crystal	case	method	remark	EB(Mg 2p3/2) − EB(substrate Mg 2p3/2) [eV]
clean (100)-oriented MgO surface	surface Mg atom (bonded to 5 O; 2.2 Å below the adsorbate-free surface's top heavy atom) beside intact adsorbed SiHCl3, 0.71 nm⁻² coverage	PBEsol ΔSCF on r²SCAN+rVV10 geometries	its lab check passed, but had no case like this; a bond of the surface opens	0.45